Relaxed structures from a DFT study of interstitial W at the 90° Shockley partial in Si (Fd-3m)

They can include metastable forms and reference structures, such as a clean host or a free molecule. Learned potentials proposed many of the starting structures, and made any amorphous part.

The defect in the dipole's cell (Si576W, charge +2), relaxed in r2SCAN:
577
Lattice="18.8433 -18.9121 -0.0004 21.0148 18.9121 -0.0003 0 0 15.3992" pbc="T T T"
Si 16.461 -12.984 0.039
Si 23.082 -12.993 0.045
Si 18.675 -12.201 0.036
Si 25.256 -12.162 0.041
Si 11.929 -9.849 0.026
Si 18.631 -9.843 -0.002
Si 7.476 -6.656 0.047
Si 9.705 -5.788 0.044
Si 31.824 -2.841 0.012
Si 30.746 3.361 0.037
Si 30.725 5.787 0.029
Si 32.955 6.663 0.038
Si 26.255 9.061 0.003
Si 28.495 9.857 0.028
Si 15.177 12.17 0.022
Si 21.757 12.212 0.031
Si 17.351 13.003 0.028
Si 23.972 12.999 0.043
Si 21.012 -16.151 0.093
Si 16.571 -15.343 0.074
Si 9.695 -3.372 0.066
Si 5.073 -2.749 0.102
Si 35.374 2.77 0.078
Si 8.647 2.899 0.129
Si 4.345 3.567 0.098
Si 17.257 15.354 0.069
Si 23.877 15.359 0.082
Si 19.434 16.164 0.081
Si 31.623 -0.438 0.156
Si 37.984 -0.389 0.161
Si 2.493 0.404 0.179
Si 35.739 0.418 0.194
Si 4.747 -0.393 0.253
Si 9.093 0.621 0.53
Si 11.36 0.631 1.426
Si 15.734 -0.394 1.698
Si 26.361 -3.648 1.834
Si 13.144 -3.473 1.826
Si 19.875 -3.548 1.844
Si 15.442 -2.74 1.826
Si 22.106 -2.742 1.846
Si 22.332 -0.389 1.802
Si 17.993 0.397 1.768
Si 24.558 0.432 1.791
Si 18.277 2.745 1.824
Si 11.776 2.913 1.787
Si 13.989 3.599 1.807
Si 20.511 3.553 1.843
Si 14.053 5.939 1.846
Si 21.93 -9.858 1.923
Si 15.29 -9.837 1.926
Si 28.515 -9.799 1.877
Si 17.52 -9.056 1.919
Si 24.124 -9.061 1.919
Si 30.747 -6.795 1.898
Si 17.545 -6.694 1.881
Si 24.121 -6.724 1.885
Si 26.322 -5.974 1.877
Si 13.081 -5.854 1.879
Si 19.775 -5.906 1.879
Si 32.911 -5.949 1.932
Si 28.552 -2.955 1.888
Si 24.938 2.768 1.856
Si 27.233 3.522 1.879
Si 20.627 5.912 1.875
Si 27.327 5.892 1.905
Si 29.597 6.625 1.947
Si 16.259 6.705 1.868
Si 22.858 6.705 1.889
Si 9.685 6.795 1.866
Si 16.283 9.049 1.903
Si 22.898 9.067 1.919
Si 11.902 9.795 1.87
Si 25.129 9.849 1.932
Si 18.48 9.855 1.914
Si 18.446 12.208 1.949
Si 17.701 -16.142 2.008
Si 19.897 -15.351 2.01
Si 13.095 -13.01 1.97
Si 19.783 -12.998 1.968
Si 15.322 -12.206 1.959
Si 21.98 -12.208 1.965
Si 10.814 -9.026 1.953
Si 10.825 -6.621 1.957
Si 6.321 -5.887 1.977
Si 32.836 -3.603 1.981
Si 6.25 -3.515 2.014
Si 34.989 -2.748 1.991
Si 8.47 -2.649 2.026
Si 31.968 2.68 1.999
Si 5.441 2.767 2.034
Si 34.194 3.533 1.994
Si 7.569 3.66 2.042
Si 7.506 5.991 1.972
Si 29.611 9.032 1.952
Si 25.109 12.219 1.963
Si 20.644 13.003 1.961
Si 20.544 15.358 2
Si 22.741 16.152 2.014
Si 28.995 -0.628 2.06
Si 1.427 -0.4 2.097
Si 34.642 -0.402 2.129
Si 39.038 0.413 2.085
Si 32.351 0.333 2.227
Si 5.815 0.421 2.201
Si 8.092 -0.311 2.388
Si 12.372 -0.303 3.422
Si 14.663 0.408 3.6
Si 12.023 -2.645 3.743
Si 19.049 -0.4 3.711
Si 25.568 -0.411 3.703
Si 21.291 0.415 3.737
Si 27.768 0.41 3.711
Si 14.993 2.753 3.726
Si 10.773 3.759 3.738
Si 18.629 -9.846 3.849
Si 25.214 -9.835 3.847
Si 20.842 -9.057 3.844
Si 27.411 -9.067 3.807
Si 14.165 -9.049 3.847
Si 14.19 -6.668 3.81
Si 20.861 -6.7 3.809
Si 27.404 -6.75 3.798
Si 29.625 -6.092 3.805
Si 16.442 -5.903 3.802
Si 23.072 -5.903 3.807
Si 29.648 -3.794 3.773
Si 16.538 -3.54 3.76
Si 23.165 -3.549 3.773
Si 18.797 -2.752 3.767
Si 25.384 -2.767 3.765
Si 28.362 2.718 3.798
Si 21.588 2.764 3.771
Si 17.216 3.539 3.753
Si 23.846 3.561 3.787
Si 17.323 5.895 3.788
Si 23.962 5.922 3.815
Si 10.779 6.064 3.78
Si 12.997 6.74 3.776
Si 19.536 6.7 3.804
Si 26.214 6.692 3.834
Si 13.003 9.062 3.801
Si 19.572 9.058 3.835
Si 15.194 9.848 3.822
Si 21.787 9.85 3.849
Si 21.012 -16.154 3.942
Si 16.561 -15.347 3.924
Si 16.456 -12.988 3.889
Si 23.08 -12.997 3.895
Si 18.671 -12.204 3.886
Si 25.252 -12.166 3.892
Si 11.926 -9.848 3.877
Si 7.477 -6.657 3.896
Si 9.705 -5.788 3.894
Si 9.697 -3.372 3.915
Si 31.753 -2.874 3.927
Si 35.364 2.76 3.93
Si 30.725 3.382 3.901
Si 4.344 3.565 3.948
Si 30.713 5.801 3.885
Si 32.948 6.664 3.89
Si 26.252 9.068 3.858
Si 28.495 9.856 3.878
Si 15.164 12.189 3.858
Si 21.759 12.21 3.88
Si 17.343 13.005 3.874
Si 23.974 12.997 3.893
Si 17.241 15.356 3.912
Si 23.88 15.356 3.93
Si 19.421 16.162 3.924
Si 5.075 -2.75 3.95
Si 37.953 -0.394 4.004
Si 2.5 0.403 4.025
Si 35.691 0.403 4.046
Si 8.648 2.898 3.979
Si 4.753 -0.394 4.101
Si 31.221 -0.602 4.189
Si 9.096 0.62 4.379
Si 11.361 0.631 5.276
Si 29.009 -0.607 5.369
Si 15.732 -0.393 5.555
Si 17.99 0.398 5.632
Si 11.776 2.913 5.638
Si 28.516 -9.804 5.727
Si 30.739 -6.801 5.732
Si 17.546 -6.694 5.732
Si 24.149 -6.7 5.733
Si 13.08 -5.853 5.73
Si 19.777 -5.905 5.731
Si 26.355 -5.934 5.716
Si 26.415 -3.595 5.687
Si 13.143 -3.472 5.678
Si 19.882 -3.547 5.696
Si 28.63 -2.904 5.659
Si 15.441 -2.739 5.679
Si 22.114 -2.74 5.699
Si 22.35 -0.388 5.665
Si 24.587 0.416 5.657
Si 18.276 2.746 5.679
Si 24.949 2.759 5.705
Si 27.247 3.515 5.732
Si 13.988 3.601 5.659
Si 20.511 3.553 5.701
Si 14.051 5.941 5.7
Si 20.626 5.911 5.728
Si 16.257 6.707 5.712
Si 22.858 6.703 5.745
Si 9.684 6.793 5.717
Si 16.281 9.052 5.742
Si 11.9 9.798 5.726
Si 13.09 -13.016 5.818
Si 19.787 -12.993 5.816
Si 15.318 -12.209 5.808
Si 21.984 -12.201 5.814
Si 15.289 -9.839 5.776
Si 21.94 -9.847 5.773
Si 17.52 -9.057 5.769
Si 10.813 -9.023 5.804
Si 24.135 -9.043 5.767
Si 10.824 -6.619 5.808
Si 32.911 -5.975 5.79
Si 6.322 -5.889 5.827
Si 32.855 -3.641 5.837
Si 34.989 -2.76 5.844
Si 31.954 2.663 5.846
Si 34.182 3.524 5.841
Si 27.329 5.888 5.757
Si 7.506 5.989 5.822
Si 29.594 6.633 5.806
Si 29.609 9.038 5.805
Si 22.898 9.066 5.772
Si 18.478 9.854 5.76
Si 25.129 9.85 5.788
Si 18.445 12.208 5.793
Si 25.11 12.219 5.815
Si 20.643 13.002 5.806
Si 20.542 15.356 5.84
Si 17.703 -16.141 5.853
Si 19.899 -15.348 5.857
Si 6.251 -3.516 5.863
Si 8.47 -2.65 5.875
Si 1.429 -0.402 5.935
Si 39.04 0.412 5.911
Si 5.442 2.766 5.883
Si 7.569 3.658 5.891
Si 22.74 16.149 5.857
Si 34.594 -0.417 5.972
Si 5.82 0.421 6.048
Si 32.285 0.308 6.086
Si 8.095 -0.312 6.237
Si 12.367 -0.303 7.273
Si 28.04 0.323 7.378
Si 25.743 -0.398 7.509
Si 14.657 0.41 7.452
Si 27.418 -6.733 7.64
Si 29.635 -6.052 7.636
Si 29.652 -3.748 7.6
Si 16.542 -3.538 7.61
Si 23.192 -3.534 7.621
Si 18.803 -2.75 7.618
Si 25.414 -2.74 7.606
Si 12.02 -2.645 7.594
Si 19.062 -0.399 7.568
Si 21.312 0.411 7.598
Si 28.4 2.668 7.625
Si 14.991 2.754 7.577
Si 21.598 2.761 7.624
Si 17.212 3.544 7.604
Si 23.86 3.551 7.64
Si 10.772 3.757 7.588
Si 17.32 5.901 7.637
Si 10.778 6.062 7.63
Si 12.994 6.743 7.631
Si 16.46 -12.985 7.736
Si 23.084 -12.993 7.744
Si 18.675 -12.2 7.734
Si 25.255 -12.16 7.74
Si 11.929 -9.845 7.727
Si 18.635 -9.841 7.698
Si 25.221 -9.827 7.695
Si 27.416 -9.053 7.652
Si 14.167 -9.045 7.697
Si 20.849 -9.05 7.693
Si 7.475 -6.655 7.748
Si 14.192 -6.665 7.659
Si 20.874 -6.692 7.657
Si 16.444 -5.901 7.652
Si 23.088 -5.889 7.653
Si 9.704 -5.788 7.745
Si 30.734 3.39 7.745
Si 30.722 5.804 7.736
Si 23.966 5.914 7.667
Si 19.535 6.701 7.654
Si 26.219 6.684 7.687
Si 32.953 6.669 7.739
Si 13 9.064 7.654
Si 19.571 9.058 7.683
Si 26.254 9.063 7.711
Si 15.2 9.83 7.671
Si 21.786 9.851 7.698
Si 28.494 9.858 7.731
Si 15.177 12.16 7.7
Si 21.758 12.21 7.727
Si 17.348 12.999 7.721
Si 23.973 12.997 7.743
Si 21.015 -16.152 7.788
Si 16.566 -15.343 7.769
Si 9.694 -3.372 7.766
Si 31.784 -2.888 7.78
Si 5.075 -2.751 7.798
Si 37.969 -0.393 7.827
Si 35.37 2.763 7.771
Si 8.647 2.896 7.829
Si 4.346 3.568 7.796
Si 17.259 15.35 7.755
Si 23.879 15.356 7.777
Si 19.433 16.16 7.767
Si 4.756 -0.394 7.945
Si 2.507 0.405 7.862
Si 35.715 0.407 7.85
Si 31.333 -0.608 8.122
Si 9.091 0.619 8.231
Si 11.356 0.63 9.128
Si 29.103 -0.604 9.207
Si 15.73 -0.393 9.403
Si 26.439 -3.583 9.532
Si 13.142 -3.472 9.527
Si 19.895 -3.541 9.544
Si 28.652 -2.882 9.499
Si 15.44 -2.739 9.527
Si 22.133 -2.735 9.543
Si 22.428 -0.388 9.502
Si 17.988 0.4 9.478
Si 24.705 0.399 9.478
Si 18.277 2.748 9.527
Si 11.774 2.912 9.488
Si 13.986 3.601 9.51
Si 20.512 3.554 9.548
Si 14.051 5.94 9.55
Si 15.296 -9.831 9.625
Si 21.944 -9.843 9.622
Si 28.517 -9.797 9.573
Si 17.526 -9.05 9.617
Si 24.14 -9.037 9.614
Si 30.733 -6.768 9.575
Si 17.553 -6.688 9.58
Si 24.157 -6.694 9.58
Si 32.929 -6.004 9.63
Si 13.08 -5.852 9.579
Si 19.786 -5.899 9.577
Si 26.362 -5.922 9.558
Si 24.979 2.748 9.554
Si 27.28 3.479 9.564
Si 20.626 5.913 9.577
Si 27.344 5.863 9.602
Si 16.257 6.706 9.566
Si 22.859 6.703 9.592
Si 9.684 6.798 9.565
Si 16.283 9.049 9.596
Si 22.897 9.066 9.621
Si 11.895 9.822 9.576
Si 25.129 9.848 9.639
Si 18.48 9.852 9.61
Si 18.45 12.204 9.64
Si 17.709 -16.137 9.698
Si 19.904 -15.345 9.705
Si 13.104 -13.004 9.665
Si 19.791 -12.99 9.664
Si 15.329 -12.2 9.656
Si 21.987 -12.197 9.662
Si 10.814 -9.023 9.654
Si 10.824 -6.619 9.658
Si 6.32 -5.888 9.678
Si 32.899 -3.684 9.66
Si 6.247 -3.515 9.714
Si 35.016 -2.764 9.687
Si 8.467 -2.65 9.726
Si 39.063 0.418 9.737
Si 31.985 2.679 9.686
Si 5.44 2.767 9.732
Si 34.204 3.54 9.688
Si 7.568 3.66 9.741
Si 7.506 5.992 9.671
Si 29.6 6.632 9.653
Si 29.611 9.037 9.655
Si 25.108 12.219 9.666
Si 20.647 13.002 9.655
Si 20.549 15.356 9.687
Si 22.745 16.152 9.705
Si 1.443 -0.399 9.772
Si 34.705 -0.408 9.799
Si 32.456 0.347 9.893
Si 5.811 0.421 9.9
Si 8.088 -0.312 10.089
Si 12.366 -0.303 11.123
Si 28.121 0.306 11.254
Si 14.655 0.408 11.3
Si 25.426 -2.741 11.449
Si 12.02 -2.646 11.443
Si 19.076 -0.398 11.403
Si 25.8 -0.403 11.392
Si 21.335 0.409 11.419
Si 14.992 2.752 11.425
Si 10.771 3.759 11.438
Si 18.638 -9.837 11.547
Si 25.222 -9.822 11.543
Si 14.17 -9.043 11.546
Si 20.852 -9.047 11.541
Si 27.42 -9.045 11.499
Si 14.194 -6.663 11.508
Si 20.876 -6.69 11.505
Si 27.42 -6.722 11.485
Si 29.629 -6.012 11.49
Si 16.447 -5.899 11.499
Si 23.09 -5.889 11.5
Si 29.679 -3.689 11.455
Si 16.544 -3.537 11.457
Si 23.199 -3.533 11.471
Si 18.804 -2.748 11.461
Si 28.428 2.666 11.484
Si 21.604 2.76 11.467
Si 17.212 3.544 11.453
Si 23.866 3.548 11.476
Si 17.321 5.9 11.488
Si 23.969 5.911 11.512
Si 10.778 6.065 11.478
Si 12.994 6.747 11.479
Si 19.535 6.703 11.503
Si 26.226 6.669 11.529
Si 13.001 9.071 11.495
Si 19.571 9.06 11.534
Si 15.203 9.831 11.527
Si 21.785 9.853 11.548
Si 21.013 -16.15 11.64
Si 16.579 -15.336 11.618
Si 16.468 -12.978 11.585
Si 23.084 -12.991 11.594
Si 18.681 -12.196 11.584
Si 25.256 -12.157 11.589
Si 11.932 -9.843 11.576
Si 7.475 -6.657 11.598
Si 9.704 -5.789 11.594
Si 9.693 -3.373 11.616
Si 31.851 -2.923 11.591
Si 35.388 2.771 11.617
Si 30.755 3.392 11.587
Si 4.345 3.568 11.646
Si 30.731 5.806 11.583
Si 32.961 6.672 11.587
Si 26.257 9.054 11.559
Si 28.495 9.855 11.581
Si 15.182 12.162 11.557
Si 21.757 12.213 11.58
Si 17.357 12.995 11.569
Si 23.972 13 11.593
Si 17.272 15.344 11.602
Si 23.876 15.359 11.63
Si 19.446 16.161 11.618
Si 5.072 -2.749 11.651
Si 38.033 -0.388 11.667
Si 2.49 0.405 11.72
Si 35.814 0.425 11.672
Si 8.646 2.899 11.678
Si 31.559 -0.622 11.836
Si 4.745 -0.393 11.8
Si 9.089 0.62 12.081
Si 29.446 -0.624 12.934
Si 11.355 0.631 12.978
Si 15.734 -0.394 13.246
Si 28.574 -2.891 13.348
Si 22.405 -0.391 13.342
Si 17.993 0.398 13.315
Si 24.67 0.413 13.305
Si 11.774 2.913 13.337
Si 28.517 -9.794 13.419
Si 30.747 -6.767 13.4
Si 17.551 -6.689 13.429
Si 24.135 -6.709 13.432
Si 13.081 -5.853 13.429
Si 19.783 -5.9 13.425
Si 26.338 -5.949 13.406
Si 26.383 -3.616 13.396
Si 13.143 -3.472 13.375
Si 19.888 -3.542 13.389
Si 15.442 -2.74 13.375
Si 22.124 -2.739 13.387
Si 18.278 2.747 13.373
Si 24.965 2.755 13.403
Si 27.267 3.469 13.407
Si 13.987 3.6 13.357
Si 20.513 3.553 13.39
Si 14.052 5.94 13.396
Si 20.627 5.912 13.424
Si 16.258 6.706 13.418
Si 22.859 6.703 13.436
Si 9.685 6.799 13.414
Si 11.899 9.815 13.422
Si 13.109 -12.999 13.515
Si 19.787 -12.994 13.516
Si 15.333 -12.198 13.506
Si 21.984 -12.202 13.513
Si 21.936 -9.85 13.472
Si 15.296 -9.83 13.474
Si 17.526 -9.05 13.467
Si 10.815 -9.026 13.503
Si 24.131 -9.049 13.464
Si 10.825 -6.621 13.507
Si 32.939 -5.994 13.493
Si 6.32 -5.887 13.528
Si 32.902 -3.666 13.515
Si 35.035 -2.764 13.534
Si 32.004 2.678 13.519
Si 34.216 3.546 13.538
Si 27.344 5.858 13.452
Si 7.506 5.994 13.52
Si 29.602 6.625 13.5
Si 29.611 9.033 13.505
Si 16.283 9.05 13.451
Si 22.897 9.066 13.469
Si 25.129 9.849 13.482
Si 18.479 9.855 13.463
Si 18.447 12.208 13.497
Si 25.108 12.22 13.513
Si 20.645 13.005 13.51
Si 20.544 15.36 13.547
Si 17.705 -16.139 13.554
Si 19.901 -15.348 13.558
Si 6.247 -3.514 13.564
Si 8.467 -2.649 13.576
Si 1.429 -0.398 13.642
Si 34.832 -0.399 13.614
Si 32.639 0.371 13.625
Si 39.042 0.415 13.621
Si 5.44 2.769 13.583
Si 7.568 3.661 13.591
Si 22.741 16.153 13.562
Si 5.809 0.421 13.751
Si 8.087 -0.311 13.939
Si 12.37 -0.303 14.971
Si 14.661 0.408 15.147
Si 19.061 -0.4 15.246
Si 27.381 -6.737 15.342
Si 16.444 -5.902 15.349
Si 29.69 -3.832 15.32
Si 16.541 -3.539 15.306
Si 23.165 -3.544 15.322
Si 18.801 -2.751 15.31
Si 25.382 -2.754 15.315
Si 12.022 -2.645 15.292
W 29.455 -1.389 15.282
Si 25.626 -0.396 15.277
Si 21.31 0.412 15.259
Si 27.851 0.393 15.297
Si 14.993 2.752 15.273
Si 21.595 2.762 15.314
Si 17.215 3.542 15.301
Si 23.853 3.557 15.323
Si 10.773 3.76 15.287
Si 17.322 5.898 15.338
Si 10.778 6.066 15.327
Si 12.997 6.742 15.325
Si 13.004 9.066 15.344
Si 25.215 -9.828 15.395
Si 20.844 -9.054 15.392
Si 27.418 -9.063 15.352
Si 14.167 -9.048 15.396
Si 14.191 -6.667 15.358
Si 20.863 -6.697 15.357
Si 29.625 -6.145 15.351
Si 23.075 -5.9 15.354
Si 28.384 2.694 15.37
Si 23.965 5.918 15.359
Si 19.536 6.701 15.352
Si 26.22 6.681 15.372
Si 19.572 9.059 15.385
Si 15.202 9.835 15.382
Si 21.786 9.852 15.397
